Computed values

Calculations on O_i in m-HfO2 (net spin 0 μB at charge 0 and 1 μB at charge -1) with DD-r²SCAN (remark: a lower electronic state was found; one charge is never the lowest (negative U); one vibration describes it poorly; from an extrapolated curve; such values missed their lab check) yield a mean number of phonons emitted (Huang–Rhys factor) on relaxing in charge state -1 from the charge 0 geometry of 140.

Calculations on S on O's site next to a vacancy of O in α-quartz SiO2 (P3221) (net spin 1 μB at charge -1 and 0 μB at charge -2, in a metastable form at charge -1) with r²SCAN (remark: the same atoms are lower as another defect; it has rearranged away from the named sites; one vibration describes it poorly; such values missed their lab check) yield a mean number of phonons emitted (Huang–Rhys factor) on relaxing in charge state -1 from the charge -2 geometry of 110, an effective vibrational energy ħΩ of the charge -1 state along the -1/-2 configuration coordinate of 23 meV, an effective vibrational energy ħΩ of the charge -2 state along the -1/-2 configuration coordinate of 25 meV and a free-to-bound emission linewidth at 0 K (hole capture in charge state -2) of 0.54 eV.